Computed values

Task: estimate the HSE06 result for the yttrium–tantalum complex (Y(Hf)–Ta(Hf)) in monoclinic HfO2 (charge +1, spin 1/2, about C1 symmetry, nucleus: Ta with 7 O at 1.90 to 2.20 Å, part of the defect, 3.71 Å from the atom with the most spin) (remark: transition-metal guests' couplings missed their lab check; the isotropic part lacks core polarization; in a test radical the isotropic part was over 25% off the all-electron value).
Answer: ¹⁸¹Ta anisotropic hyperfine parameter b (A∥ = a + 2b) 0.18 MHz

Q: What does PBEsol on HSE06 geometries give for the zinc–tantalum complex (Zn(Sn)–Ta(Sn)) in rutile SnO2 (P42/mnm, no. 136) (charge 0, spin 1/2, about Cs symmetry, nucleus: Ta with 6 O at 1.86 to 2.09 Å, part of the defect, 4.92 Å from the atom with the most spin) (remark: transition-metal guests' couplings missed their lab check; the isotropic part lacks core polarization)?
A: The ¹⁸¹Ta anisotropic hyperfine parameter b (A∥ = a + 2b) is 0.05 MHz.

Task: estimate the r2SCAN on HSE06 geometries result for the tantalum–magnesium complex (Ta(Zr)–Mg(Zr)) in monoclinic ZrO2 (P21/c, no. 14) (charge -2, spin 1/2, about C1 symmetry, nucleus: Ta with 7 O at 2.00 to 2.25 Å, part of the defect and with the most spin) (remark: transition-metal guests' couplings missed their lab check; the orbital term is left out, and may be large; the isotropic part lacks core polarization; in a test radical the isotropic part was over 25% off the all-electron value).
Answer: ¹⁸¹Ta anisotropic hyperfine parameter b (A∥ = a + 2b) -50.1 MHz

Task: estimate the HSE06 result for F on O's site next to Ta on Hf's site in HfZrO4 (Pc) (polar orthorhombic phase, Hf and Zr in alternate (001) planes, charge -1, spin 1/2, on the O site with 2 Hf and 2 Zr at a mean 2.19 Å, about C1 symmetry, nucleus: Ta with 6 O at 1.99 to 2.42 Å and 1 Zr at 2.91 Å, part of the defect and with the most spin) (remark: transition-metal guests' couplings missed their lab check; this charge is never the stable one; the orbital term is left out, and may be large; the isotropic part lacks core polarization; in a test radical the isotropic part was over 25% off the all-electron value).
Answer: ¹⁸¹Ta anisotropic hyperfine parameter b (A∥ = a + 2b) 46.4 MHz

Task: estimate the DD-PBE0 on HSE06 geometries result for substitutional tantalum on the gallium site (Ta(Ga)) in monoclinic Ga2O3 (charge +1, spin 1/2, on the Ga site with 6 O at a mean 2.00 Å, about Cs symmetry, nucleus: Ta with 6 O at 1.97 to 2.14 Å, part of the defect and with the most spin) (remark: transition-metal guests' couplings missed their lab check; sensitive to the k-mesh; rough, as it's sensitive to the k-mesh; the orbital term is left out, and may be large; the isotropic part lacks core polarization).
Answer: ¹⁸¹Ta anisotropic hyperfine parameter b (A∥ = a + 2b) -75.0 MHz

Q: What does r2SCAN on HSE06 geometries give for substitutional tantalum on the silicon site (Ta(Si)) in zinc-blende SiGe (an ordered alloy, charge 0, spin 1/2, about D2d symmetry, nucleus: Ta with 4 Ge at 2.53 Å, part of the defect and with the most spin) (remark: transition-metal guests' couplings missed their lab check; the orbital term is left out, and may be large; the isotropic part lacks core polarization; in a test radical the isotropic part was over 25% off the all-electron value)?
A: The ¹⁸¹Ta anisotropic hyperfine parameter b (A∥ = a + 2b) is -30.1 MHz.